{"formula": "In3O2F5", "sg": "Pnma", "xc": "r²SCAN", "average Bader volume per In atom [Å3]": 11.0, "average Bader volume per O atom [Å3]": 12.0, "average Bader volume per F atom [Å3]": 11.9}
{"formula": "Ga2InBaGe", "sg": "Imm2", "xc": "r²SCAN", "average Bader volume per Ba atom [Å3]": 27.2, "average Bader volume per In atom [Å3]": 24.8, "average Bader volume per Ga atom [Å3]": 22.5, "average Bader volume per Ge atom [Å3]": 26.4}
{"formula": "Au3RbCs2", "sg": "P4/mmm", "xc": "r²SCAN", "average Bader volume per Cs atom [Å3]": 35.8, "average Bader volume per Rb atom [Å3]": 27.1, "average Bader volume per Au atom [Å3]": 41.9}
{"formula": "Zn4Cu15Si", "sg": "P4/mmm", "xc": "r²SCAN", "average Bader volume per Cu atom [Å3]": 11.8, "average Bader volume per Zn atom [Å3]": 11.7, "average Bader volume per Si atom [Å3]": 13.2}
{"formula": "Pd4Ca3Si4", "sg": "I-43m", "xc": "r²SCAN", "average Bader volume per Ca atom [Å3]": 14.4, "average Bader volume per Pd atom [Å3]": 23.1, "average Bader volume per Si atom [Å3]": 19.6}
{"formula": "Cu5PtNi6", "sg": "Immm", "xc": "r²SCAN", "average Bader volume per Ni atom [Å3]": 10.9, "average Bader volume per Pt atom [Å3]": 16.5, "average Bader volume per Cu atom [Å3]": 10.7}
{"formula": "Sc2Ni2Sn", "sg": "Cmmm", "xc": "r²SCAN", "average Bader volume per Sc atom [Å3]": 11.3, "average Bader volume per Ni atom [Å3]": 17.4, "average Bader volume per Sn atom [Å3]": 29.2}
{"formula": "CsGe2SbCl8", "sg": "P-1", "xc": "r²SCAN+rVV10", "average Bader volume per Cs atom [Å3]": 37.5, "average Bader volume per Ge atom [Å3]": 20.8, "average Bader volume per Sb atom [Å3]": 18.6, "average Bader volume per Cl atom [Å3]": 31.6}
{"formula": "NpLuBa2O6", "sg": "Fm-3m", "xc": "r²SCAN+U", "average Bader volume per Ba atom [Å3]": 24.1, "average Bader volume per Lu atom [Å3]": 11.4, "average Bader volume per Np atom [Å3]": 14.4, "average Bader volume per O atom [Å3]": 14.6}
{"formula": "PtIn2Bi2Se2", "sg": "C2/m", "xc": "r²SCAN+rVV10", "average Bader volume per Pt atom [Å3]": 25.2, "average Bader volume per In atom [Å3]": 20.8, "average Bader volume per Bi atom [Å3]": 30.0, "average Bader volume per Se atom [Å3]": 29.3}
{"formula": "CaAgRuF6", "sg": "P42nm", "xc": "r²SCAN", "average Bader volume per Ag atom [Å3]": 19.6, "average Bader volume per Ca atom [Å3]": 12.3, "average Bader volume per Ru atom [Å3]": 12.6, "average Bader volume per F atom [Å3]": 15.2}
{"formula": "Al6Zn2Pt", "sg": "Immm", "xc": "r²SCAN", "average Bader volume per Pt atom [Å3]": 39.8, "average Bader volume per Zn atom [Å3]": 28.6, "average Bader volume per Al atom [Å3]": 9.5}
{"formula": "Pd4Hf2ScGe4", "sg": "Immm", "xc": "r²SCAN", "average Bader volume per Sc atom [Å3]": 12.4, "average Bader volume per Hf atom [Å3]": 14.2, "average Bader volume per Pd atom [Å3]": 18.3, "average Bader volume per Ge atom [Å3]": 18.2}
{"formula": "ZnCuPtTi", "sg": "F-43m", "xc": "r²SCAN", "average Bader volume per Ti atom [Å3]": 9.5, "average Bader volume per Pt atom [Å3]": 21.8, "average Bader volume per Cu atom [Å3]": 13.4, "average Bader volume per Zn atom [Å3]": 11.8}
{"formula": "Cs10Po4Se", "sg": "I4/m", "xc": "r²SCAN+rVV10", "average Bader volume per Cs atom [Å3]": 44.1, "average Bader volume per Po atom [Å3]": 72.0, "average Bader volume per Se atom [Å3]": 53.5}
{"formula": "V3SrCs2F12", "sg": "C2/m", "xc": "r²SCAN+U", "average Bader volume per Cs atom [Å3]": 37.0, "average Bader volume per Sr atom [Å3]": 16.8, "average Bader volume per V atom [Å3]": 8.5, "average Bader volume per F atom [Å3]": 15.2}
{"formula": "PaGaKBr6", "sg": "P-31c", "xc": "r²SCAN+rVV10", "average Bader volume per K atom [Å3]": 22.4, "average Bader volume per Ga atom [Å3]": 23.8, "average Bader volume per Pa atom [Å3]": 20.9, "average Bader volume per Br atom [Å3]": 42.9}
{"formula": "HgGaPaCl6", "sg": "P-31c", "xc": "r²SCAN+rVV10", "average Bader volume per Hg atom [Å3]": 42.2, "average Bader volume per Ga atom [Å3]": 24.2, "average Bader volume per Pa atom [Å3]": 17.9, "average Bader volume per Cl atom [Å3]": 34.1}
{"formula": "Sn2Ba5Te2", "sg": "Cmce", "xc": "r²SCAN+rVV10", "average Bader volume per Ba atom [Å3]": 31.4, "average Bader volume per Sn atom [Å3]": 51.0, "average Bader volume per Te atom [Å3]": 55.0}
{"formula": "Ti3SeBr7", "sg": "P3", "xc": "r²SCAN+U+rVV10", "average Bader volume per Ti atom [Å3]": 10.4, "average Bader volume per Se atom [Å3]": 32.3, "average Bader volume per Br atom [Å3]": 33.4}
{"formula": "RuNi2AgO6", "sg": "R3", "xc": "r²SCAN+U", "average Bader volume per Ag atom [Å3]": 13.4, "average Bader volume per Ni atom [Å3]": 8.6, "average Bader volume per Ru atom [Å3]": 9.9, "average Bader volume per O atom [Å3]": 11.0}
{"formula": "Ba3Ge6O12N2", "sg": "P-3", "xc": "r²SCAN", "average Bader volume per Ba atom [Å3]": 25.3, "average Bader volume per Ge atom [Å3]": 8.0, "average Bader volume per O atom [Å3]": 16.3, "average Bader volume per N atom [Å3]": 14.0}
{"formula": "NpGa2TlBr6", "sg": "P21/c", "xc": "r²SCAN+U", "average Bader volume per Tl atom [Å3]": 34.0, "average Bader volume per Ga atom [Å3]": 27.2, "average Bader volume per Np atom [Å3]": 22.3, "average Bader volume per Br atom [Å3]": 40.2}
{"formula": "WHo2Ba3O9", "sg": "P-3m1", "xc": "r²SCAN", "average Bader volume per Ba atom [Å3]": 23.5, "average Bader volume per Ho atom [Å3]": 12.5, "average Bader volume per W atom [Å3]": 8.5, "average Bader volume per O atom [Å3]": 14.1}
{"formula": "AuCuLa2", "sg": "Pmc21", "xc": "r²SCAN", "average Bader volume per La atom [Å3]": 25.3, "average Bader volume per Cu atom [Å3]": 24.1, "average Bader volume per Au atom [Å3]": 30.8}
{"formula": "MgCa5", "sg": "Cmmm", "xc": "r²SCAN", "average Bader volume per Ca atom [Å3]": 32.8, "average Bader volume per Mg atom [Å3]": 69.2}
{"formula": "AuLiI4", "sg": "P21/c", "xc": "r²SCAN+rVV10", "average Bader volume per Li atom [Å3]": 4.2, "average Bader volume per Au atom [Å3]": 22.7, "average Bader volume per I atom [Å3]": 43.1}
{"formula": "PdNiTa", "sg": "Cmcm", "xc": "r²SCAN", "average Bader volume per Ta atom [Å3]": 13.6, "average Bader volume per Ni atom [Å3]": 12.8, "average Bader volume per Pd atom [Å3]": 15.9}
{"formula": "VAg8S6", "sg": "Pmn21", "xc": "r²SCAN", "average Bader volume per Ag atom [Å3]": 19.0, "average Bader volume per V atom [Å3]": 10.4, "average Bader volume per S atom [Å3]": 23.0}
{"formula": "CrNb4Si3", "sg": "I4/mcm", "xc": "r²SCAN", "average Bader volume per Nb atom [Å3]": 14.7, "average Bader volume per Cr atom [Å3]": 12.1, "average Bader volume per Si atom [Å3]": 17.2}
{"formula": "InTi3O", "sg": "Pm-3m", "xc": "r²SCAN", "average Bader volume per Ti atom [Å3]": 12.2, "average Bader volume per In atom [Å3]": 27.3, "average Bader volume per O atom [Å3]": 10.1}
{"formula": "In3Cu4Ca2", "sg": "Cmce", "xc": "r²SCAN", "average Bader volume per Ca atom [Å3]": 14.4, "average Bader volume per Cu atom [Å3]": 18.6, "average Bader volume per In atom [Å3]": 24.5}